We ran r2SCAN+rVV10 on Au2AlTe3 (space group Cc, monoclinic) and found that its DOS-weighted average of E − E_F over occupied Te 5p states is -3.26 eV.
When RbNa2CrO4 (space group I-42m, tetragonal) is calculated with r2SCAN+U, the energy offset ΔE to the next same-spin valence band is 2.37 eV.